DFT results

1. Ga1 Mg1 Sn2 Sr1 (I-4m2): r²SCAN ε2 at 0.5 eV excluding the intraband (Drude) term 19, ε2 at 0.75 eV excluding the intraband (Drude) term 16, ε2 at 1 eV excluding the intraband (Drude) term 21, ε2 at 1.25 eV excluding the intraband (Drude) term 22, ε2 at 1.5 eV excluding the intraband (Drude) term 22, ε2 at 2 eV excluding the intraband (Drude) term 23
2. Sr2AlSn2 (Ibam): r²SCAN intraband plasma frequency 2.52 eV, root-mean-square Fermi velocity 3.74 ×10⁵ m/s, ρλ 30.7 ×10⁻¹⁶ Ω m², minimum plasma energy ħω_p 1.37 eV, highest plasma frequency ωp in any direction 3.44 eV, resistivity–mean free path product along the best axis 16.9 ×10⁻¹⁶ Ω m²
3. Ti2IrCu (Fm-3m): r²SCAN computed energy gap including spin-orbit interaction 0.00 eV
4. K4NaCuO2S (P4/mmm): r2SCAN+rVV10 ab-plane hole mass 3.7 m_0
5. Ba1 O9 Te4 (C2/c): HSE06 computed min. direct gap 4.41 eV, computed energy gap including spin-orbit interaction 4.23 eV, computed smallest direct gap including spin–orbit coupling (SOC) 4.38 eV
6. RbPdCr2O8 (P-3): r²SCAN convex hull distance ΔE_hull 20 meV atom⁻¹, crystal binding energy relative to isolated atoms 4.47 eV per atom, crystal density 3.87 g/cm^3
7. C11H14ClNO3S (P-1): r2SCAN+rVV10 ΔHf -0.27 eV per atom
8. As2 Au1 Ti6 (P-62m): r²SCAN EFG tensor eigenvalue Vzz for As 3.21 ×10²¹ V/m², quadrupole asymmetry parameter for arsenic 0.00, As quadrupolar coupling magnitude 24.2 MHz, highest As NQR frequency 12.1 MHz
9. O6 Ru1 Sc1 Ti1 (P-31c): HSE06 computed min. direct gap 2.52 eV
10. Mg2 O4 Si1 (P-3m1): r²SCAN mean atoms-in-molecules (AIM) charge on Mg 1.76 e, mean atoms-in-molecules (AIM) charge on Si 3.29 e, mean atoms-in-molecules (AIM) charge on O -1.71 e
11. C7H15BF3N3O3S (P-1): r2SCAN+rVV10 average volume of carbon atoms by Bader partitioning 8.5 Å³, average volume of hydrogen atoms by Bader partitioning 6.6 Å³, average volume of boron atoms by Bader partitioning 3.2 Å³, average volume of oxygen atoms by Bader partitioning 18.0 Å³, average volume of nitrogen atoms by Bader partitioning 11.0 Å³, average volume of sulfur atoms by Bader partitioning 4.9 Å³
12. Fe1 Ga2 Ni1 Pt2 Ti2 (P-4m2): r²SCAN electronic DOS at the Fermi energy 0.48 per eV per atom
13. LaNiRhGaP (P4/nmm): r²SCAN EFG tensor eigenvalue Vzz for La 6.68 ×10²¹ V/m², quadrupole asymmetry parameter for lanthanum 0.00, La quadrupolar coupling magnitude 33.3 MHz, highest La NQR frequency 7.14 MHz, EFG tensor eigenvalue Vzz for Ni 1.60 ×10²¹ V/m², quadrupole asymmetry parameter for nickel 0.00
14. Na5Co3F14 (P21/c): HSE06 computed min. direct gap 4.04 eV
15. Ag2 O4 Ru1 (Pnma), 99Ru Mössbauer effect: r²SCAN Ru IS vs. Ru metal 0.27 mm/s, signed quadrupole coupling constant (QCC) of Ru -1.18 mm/s, EFG tensor eigenvalue Vzz for Ru -15.2 ×10²¹ V/m², quadrupole asymmetry parameter for ruthenium 0.50
16. Mg5 Sn6 (C2/m): r²SCAN atomic volume 25.0 Å3/atom